Calculated properties

Formula; Symmetry; System; Functional; Result
(001)-oriented PtPu surface; Cmcm; slab thickness = 4.2 Å; PBEsol+SOC; surface energy 1.46 J m-2
(311)-oriented InPd3 surface; Pm-3m; slab thickness = 4.8 Å; HSE06; work function 4.56 eV
(10-10)-oriented BiCsSn surface; P63mc; slab thickness = 7.9 Å; r²SCAN; surface energy 0.39 J m-2
BiGa2Ge; I-42d; -; SevenNet-l3i5 (machine-learned potential); ΔE_f 0.01 eV per atom